Simulation summary

* santite (KB₅O₆(OH)₄·2H₂O), mobile electrons: HSE06 + spin-orbit coupling thermoelectric power at 300 K and a carrier density of 1e+18 cm⁻³ -427 μV K⁻¹, thermoelectric power at 300 K and a carrier density of 1e+19 cm⁻³ -234 μV K⁻¹, thermoelectric power at 300 K and a carrier density of 1e+20 cm⁻³ -79 μV K⁻¹
* Ti(AsO4)F (C2/c), electrons: r2SCAN + spin-orbit coupling thermoelectric power at 300 K and a carrier density of 1e+18 cm⁻³ -687 μV K⁻¹, thermoelectric power at 300 K and a carrier density of 1e+19 cm⁻³ -489 μV K⁻¹, thermoelectric power at 300 K and a carrier density of 1e+20 cm⁻³ -296 μV K⁻¹, thermoelectric power at 300 K and a carrier density of 1e+21 cm⁻³ -124 μV K⁻¹
* L-Mg₂NF, mobile electrons: HSE06 + spin-orbit coupling thermoelectric power at 300 K and a carrier density of 1e+18 cm⁻³ -343 μV K⁻¹, thermoelectric power at 300 K and a carrier density of 1e+19 cm⁻³ -160 μV K⁻¹, thermoelectric power at 300 K and a carrier density of 1e+20 cm⁻³ -44 μV K⁻¹
* Cs2Pt (P63/mmc), holes: HSE06 + spin-orbit coupling (remark: The holes are so heavy that they may hop rather than move in bands, which the calculation assumes) thermoelectric power at 300 K and a carrier density of 1e+18 cm⁻³ 778 μV K⁻¹, thermoelectric power at 300 K and a carrier density of 1e+19 cm⁻³ 580 μV K⁻¹, thermoelectric power at 300 K and a carrier density of 1e+20 cm⁻³ 385 μV K⁻¹, thermoelectric power at 300 K and a carrier density of 1e+21 cm⁻³ 204 μV K⁻¹
* GaF3 (R-3c), holes: HSE06 + spin-orbit coupling (remark: The holes are so heavy that they may hop rather than move in bands, which the calculation assumes) thermoelectric power at 300 K and a carrier density of 1e+18 cm⁻³ 858 μV K⁻¹, thermoelectric power at 300 K and a carrier density of 1e+19 cm⁻³ 660 μV K⁻¹, thermoelectric power at 300 K and a carrier density of 1e+20 cm⁻³ 462 μV K⁻¹, thermoelectric power at 300 K and a carrier density of 1e+21 cm⁻³ 266 μV K⁻¹
* DySe2 (P4/nmm), holes: r2SCAN + spin-orbit coupling (remark: The undoped crystal's own electrons and holes change the coefficient by 10 μV/K or more up to 10²⁰ per cm³ at 300 K, up to 10²¹ at 600 K and up to 10²¹ at 900 K, and the second set's often at heavier doping and lower temperature too. Those values hang on the overlap, and on giving electrons and holes the same relaxation time. r2SCAN can close a real gap) thermoelectric power at 300 K and a carrier density of 1e+18 cm⁻³ 0 μV K⁻¹, thermoelectric power at 300 K and a carrier density of 1e+19 cm⁻³ 0 μV K⁻¹, thermoelectric power at 300 K and a carrier density of 1e+20 cm⁻³ 1 μV K⁻¹, thermoelectric power at 300 K and a carrier density of 1e+21 cm⁻³ -1 μV K⁻¹
* cubic La₂Pt₂O₇ (Fd3̄m, cubic), mobile electrons: HSE06 + spin-orbit coupling thermoelectric power at 300 K and a carrier density of 1e+18 cm⁻³ -540 μV K⁻¹, thermoelectric power at 300 K and a carrier density of 1e+19 cm⁻³ -343 μV K⁻¹, thermoelectric power at 300 K and a carrier density of 1e+20 cm⁻³ -160 μV K⁻¹, thermoelectric power at 300 K and a carrier density of 1e+21 cm⁻³ -45 μV K⁻¹
* HfBe5 (P6/mmm), holes: HSE06 + spin-orbit coupling thermoelectric power at 300 K and a carrier density of 1e+18 cm⁻³ 10 μV K⁻¹, thermoelectric power at 300 K and a carrier density of 1e+19 cm⁻³ 10 μV K⁻¹, thermoelectric power at 300 K and a carrier density of 1e+20 cm⁻³ 10 μV K⁻¹, thermoelectric power at 300 K and a carrier density of 1e+21 cm⁻³ 9 μV K⁻¹
* trigonal Cs₃As₂Cl₉ (P3̄m1, trigonal), mobile electrons: HSE06 + spin-orbit coupling thermoelectric power at 300 K and a carrier density of 1e+18 cm⁻³ -593 μV K⁻¹, thermoelectric power at 300 K and a carrier density of 1e+19 cm⁻³ -396 μV K⁻¹, thermoelectric power at 300 K and a carrier density of 1e+20 cm⁻³ -204 μV K⁻¹, thermoelectric power at 300 K and a carrier density of 1e+21 cm⁻³ -52 μV K⁻¹
* LiSrBS3 (Pnma), electrons: HSE06 + spin-orbit coupling thermoelectric power at 300 K and a carrier density of 1e+18 cm⁻³ -510 μV K⁻¹, thermoelectric power at 300 K and a carrier density of 1e+19 cm⁻³ -314 μV K⁻¹, thermoelectric power at 300 K and a carrier density of 1e+20 cm⁻³ -140 μV K⁻¹, thermoelectric power at 300 K and a carrier density of 1e+21 cm⁻³ -51 μV K⁻¹
* orthorhombic Na₃LiP₂O₇ (C222₁, orthorhombic), valence-band holes: HSE06 + spin-orbit coupling (remark: The holes are so heavy that they may hop rather than move in bands, which the calculation assumes) thermoelectric power at 300 K and a carrier density of 1e+18 cm⁻³ 738 μV K⁻¹, thermoelectric power at 300 K and a carrier density of 1e+19 cm⁻³ 540 μV K⁻¹, thermoelectric power at 300 K and a carrier density of 1e+20 cm⁻³ 344 μV K⁻¹, thermoelectric power at 300 K and a carrier density of 1e+21 cm⁻³ 161 μV K⁻¹
* Zn4Se3S (P-43m), holes: r2SCAN + spin-orbit coupling thermoelectric power at 300 K and a carrier density of 1e+18 cm⁻³ 507 μV K⁻¹, thermoelectric power at 300 K and a carrier density of 1e+19 cm⁻³ 312 μV K⁻¹, thermoelectric power at 300 K and a carrier density of 1e+20 cm⁻³ 140 μV K⁻¹, thermoelectric power at 300 K and a carrier density of 1e+21 cm⁻³ 51 μV K⁻¹
* monoclinic Ba₂ZnSi₂O₇ (C2/c, monoclinic), valence-band holes: r2SCAN + spin-orbit coupling thermoelectric power at 300 K and a carrier density of 1e+18 cm⁻³ 677 μV K⁻¹, thermoelectric power at 300 K and a carrier density of 1e+19 cm⁻³ 479 μV K⁻¹, thermoelectric power at 300 K and a carrier density of 1e+20 cm⁻³ 284 μV K⁻¹, thermoelectric power at 300 K and a carrier density of 1e+21 cm⁻³ 114 μV K⁻¹
* Zn5Te4Se (P3m1), electrons: HSE06 + spin-orbit coupling thermoelectric power at 300 K and a carrier density of 1e+18 cm⁻³ -292 μV K⁻¹, thermoelectric power at 300 K and a carrier density of 1e+19 cm⁻³ -114 μV K⁻¹, thermoelectric power at 300 K and a carrier density of 1e+20 cm⁻³ -16 μV K⁻¹
* monoclinic Ba₆OSe₃S₂ (C2/m, monoclinic), mobile electrons: r2SCAN + spin-orbit coupling thermoelectric power at 300 K and a carrier density of 1e+18 cm⁻³ -470 μV K⁻¹, thermoelectric power at 300 K and a carrier density of 1e+19 cm⁻³ -282 μV K⁻¹, thermoelectric power at 300 K and a carrier density of 1e+20 cm⁻³ -128 μV K⁻¹, thermoelectric power at 300 K and a carrier density of 1e+21 cm⁻³ -30 μV K⁻¹
* rhombohedral Cs₃(B₁₂H₁₂)Br (R3̄m, rhombohedral), mobile electrons: HSE06 + spin-orbit coupling thermoelectric power at 300 K and a carrier density of 1e+18 cm⁻³ -379 μV K⁻¹, thermoelectric power at 300 K and a carrier density of 1e+19 cm⁻³ -191 μV K⁻¹, thermoelectric power at 300 K and a carrier density of 1e+20 cm⁻³ -57 μV K⁻¹